crystal	system	method	remark	result
perovskite CaTiO3 where K substitutes for 4 Ca and Ta substitutes for 4 Ti, per 8 formula units	one quasi-random cell, stress-free, space group P1	DFT (LDA)	not checked against measurements	calculated band gap 2.2 eV
zinc and silicon co-doped Al0.67Sc0.33N, rocksalt phase, at 2.08% and 2.08% of the cation sites, respectively	stress-free, one quasi-random Al30Sc16SiZnN48 cell	r2SCAN+rVV10	the same calculation in HSE06 missed its lab check	calculated band gap (counting any defect levels) 1.7 eV
periodic (111) heterostructure of alternating SrZrO3 and BaZrO3 perovskite layers	3 and 1 cation planes in turn, stress-free, space group P21	DD-PBE0 on r2SCAN+rVV10 geometries	not checked against measurements	calculated band gap 5.6 eV
antipolar Pbca phase of HfO2 with 3.12% cation-site La and 1.56% anion-site H substitution	stress-free, one quasi-random Hf31LaO63H cell	DFT (LDA)	not checked against measurements	calculated band gap (counting any defect levels) 4.1 eV
zinc blende GaN with Sr on 8.33% of the cation sites and Si on 8.33% of the cation sites	stress-free, one quasi-random Ga40Sr4Si4N48 cell	DFT (r2SCAN)	the same calculation in HSE06 missed its lab check	calculated band gap (counting any defect levels) 1.5 eV
Hf0.5Zr0.5O2, tetragonal, S.G. P42/nmc, cation sites 3.12% Ge and 3.12% Ce	stress-free, one quasi-random Hf15Zr15GeCeO64 cell	HSE06 on r2SCAN+rVV10 geometries	not checked against measurements	calculated band gap (counting any defect levels) 4.2 eV
Ta,N-codoped polar orthorhombic Hf0.5Zr0.5O2 (Pca2₁) with Ta on 12.5% of cation sites and N on 6.25% of anion sites	stress-free, one quasi-random Hf14Zr14Ta4O60N4 cell, uniform polarization reversal with the polar and spacer layers swapping roles	HSE06 on r2SCAN+rVV10 geometries	another path to the same state is lower	calculated band gap (at the transition state) 4.5 eV
zb-Al0.67Sc0.33N:Zn,Hf with Zn on 2.08% and Hf on 2.08% of cation sites	stress-free, one quasi-random Al30Sc16HfZnN48 cell	DFT (r2SCAN)	the same calculation in HSE06 missed its lab check	calculated band gap (counting any defect levels) 2.8 eV
AP-AlSe/ZrS2 with GaSe-type AlSe above ZrS2, AbC AccA stacking	sites lettered from the bottom, anions in capitals, strained to a common lattice	DFT (LDA)	not checked against measurements	calculated band gap 0.6 eV
orthorhombic antipolar HfO2 (space group No. 61, Pbca) containing aluminum on 12.5% of its cation sites and charge-balancing oxygen vacancies on 3.12% of its O sites	clamped to the polar phase's (111) plane at 0% biaxial strain, in its own lowest orientation, one quasi-random Hf28Al4O62 cell	HSE06 on r2SCAN+rVV10 geometries	not checked against measurements	calculated band gap (counting any defect levels) 5.6 eV
antipolar orthorhombic (Pbca) Hf0.5Zr0.5O2 with Sn on 6.25% of the cation sites	clamped to the polar phase's (001) plane at +2% biaxial strain, in its own lowest orientation, one quasi-random Hf15Zr15Sn2O64 cell	HSE06 on r2SCAN+rVV10 geometries	not checked against measurements	calculated band gap (counting any defect levels) 5.3 eV
wurtzite AlN with Y on 33.3% of the cation sites	(0001) film at +3% biaxial strain, one quasi-random Al32Y16N48 cell, lowest unconstrained path found for polarization reversal in 48 formula units	HSE06 on r2SCAN+rVV10 geometries	-	calculated band gap (at the transition state) 3.5 eV
wurtzite-structure ZnO with 8.33% of its cation sites occupied by Ca	(0001) film at +1% biaxial strain, one quasi-random Zn44Ca4O48 cell, uniform polarization reversal through the layered hexagonal structure	HSE06 on r2SCAN+rVV10 geometries	-	calculated band gap (at the transition state) 3.1 eV
La-doped polar orthorhombic HfO2 (Pca2₁) with La on 6.25% of cation sites and charge-compensating vacancies on 1.56% of O sites	(111) film at +1% biaxial strain, one quasi-random Hf30La2O63 cell, uniform polarization reversal with oxygen crossing the cation planes, through Pbcm	HSE06 on r2SCAN+rVV10 geometries	-	calculated band gap (at the transition state) 5.1 eV
an α-In2Se3-type monolayer of AlGaS2Se (S-Al-Se-Ga-S from the bottom)	the polar form is the one with its fourfold metal below, in the reversed form with its fourfold metal above, on the polar form's lattice	r2SCAN+rVV10	not checked against measurements	calculated band gap 1.7 eV
Sc,H-codoped polar orthorhombic Hf0.5Zr0.5O2 (Pca2₁) with Sc on 3.12% of cation sites and H on 1.56% of anion sites	stress-free, one quasi-random Zr16Hf15ScO63H cell, uniform polarization reversal with oxygen crossing the cation planes, through Pbcm	HSE06 on r2SCAN+rVV10 geometries	-	calculated band gap (at the transition state) 5.7 eV